Computed values

At the PBE+D3(BJ) level, Si2GeO6 in C222, orthorhombic (+2% biaxial strain in the (010) plane) (remark: doubtful) shows a hole effective mass (harmonic mean over directions) of 3.608 m₀.
According to LDA, Al3SbP2 in Cc, monoclinic (remark: doubtful) has a hole effective mass (harmonic mean over directions) of 0.320 m₀.
According to r2SCAN, TiSiO4 in P2 (+1.5% shear strain between [100] and [001]) (remark: doubtful) has a hole effective mass (harmonic mean over directions) of 2.306 m₀.
At the WC level, CaPbO3 in I4/mcm (remark: doubtful: the gap is so narrow that the bands may be inverted) shows a hole effective mass (harmonic mean over directions) of 1.033 m₀.
According to rSCAN, In4Se3S in P3m1, trigonal has a hole effective mass (harmonic mean over directions) of 0.206 m₀.
According to PBE, Zn3SeTe2 in I-4m2, tetragonal has a hole effective mass (harmonic mean over directions) of 0.191 m₀, a G_Hill of 19.31 GPa, a Hill-averaged Young's modulus of 50.53 GPa, a C11 of 76.94 GPa and a C12 of 21.89 GPa.
According to PBE, a sheet of ZrSSe has a hole effective mass (harmonic mean over directions) of 0.201 m₀.
At the PBEsol level, Ti2HfBa3O9 in Amm2, orthorhombic (-2.4% uniaxial strain along [001]) (remark: doubtful) shows a hole effective mass (harmonic mean over directions) of 1.262 m₀.
At the PBEsol level, Cd2SeTe in P3m1, trigonal (+3% biaxial strain in the (0001) plane) (remark: doubtful: the gap is so narrow that the bands may be inverted) shows a hole effective mass (harmonic mean over directions) of 0.148 m₀.
At the PBE level, GeSi2N4 in R3m, rhombohedral (+1.2% uniaxial strain along [1-100]) shows a hole effective mass (harmonic mean over directions) of 0.851 m₀, an energy difference ΔE with respect to the unstrained lattice of 1.907 meV/atom and an applied uniaxial stress (σ > 0 for tension) of 6.101 GPa.
According to PBE, Mg2GeSnN4 in Pc, monoclinic has a hole effective mass (harmonic mean over directions) of 0.941 m₀.
According to PBE, PbBaCs2Cl6 in P4/mmm, tetragonal (at 4 GPa) has a hole effective mass (harmonic mean over directions) of 0.281 m₀.